Calculated properties

Compound & Symmetry & Case & Functional & Remark & Result & lab value \\
\hline
orthorhombic HgPbP₁₄ & Pnma & - & r²SCAN & - & magnetic moment per atom 0.00 μB per atom & - \\
RhBe & Pm-3m & (210) surface & r²SCAN & - & electron work function 4.56 eV & - \\
rhombohedral bismuth triiodide & R3̄ & - & HSE06+D3 & - & heat of formation -0.47 eV/atom & formation enthalpy -150.6 kJ/mol, or -0.3902 eV/atom (298 K) \\
Ba11Te9F4 & R-3m & - & HSE & - & computed min. direct gap 2.68 eV & - \\
hexagonal Hf₅CuGe₃ & P6₃/mcm & O in an interstitial position & r²SCAN & - & binding energy of a single interstitial O atom 2.55 eV; effective volume of one added oxygen atom 12.4 Å^3; M_tot(host cell + one O atom) − M_tot(host cell) 0.00 μ_B & - \\
WS₂ with Ta impurities at 10^20.5 cm⁻³, grown at 1100 °C under conditions corresponding to 0.8 on a scale from anion-poor (0) to anion-rich (1) & - & - & VASP (PBEsol) & an upper limit & log₁₀(compensating charge density/cm⁻³) 12 & - \\
strained Si:Ga ([Ga] = 3×10¹⁶ cm⁻³, ε = +0.6%) & - & - & VASP (PBEsol) & - & impurity binding energy 39.0 meV; freeze-out temp. 128 K & - \\
(Zn, Te)-codoped GaSe (10^17.9 and 10^20.7 cm⁻³, respectively) grown at 900 °C and an anion share of 0.7 & - & - & VASP (PBEsol with hybrid band edges) & in holes, at the solubility limit & doping limit in cm⁻³ (log10) 15.42 & - \\
Pt3PbH & Pm-3m & (110) surface, another cut & r2SCAN+rVV10 & perhaps lowered by a distortion & surface energy σ 0.57 J/m2 & - \\
tetragonal Pr₂Ni₂In & P4/mbm & - & r²SCAN & - & heat of formation -0.41 eV/atom & - \\
GaP with Be impurities at 10^15.6 cm⁻³, grown at 750 °C under conditions corresponding to 0 on a scale from anion-poor (0) to anion-rich (1) & - & - & VASP (PBEsol with hybrid band edges) & an upper limit & log₁₀(compensating charge density/cm⁻³) 12 & - \\
Rb3BaH5 & P63/mmc & - & DFT-LDA & - & heat of formation -0.37 eV/atom & - \\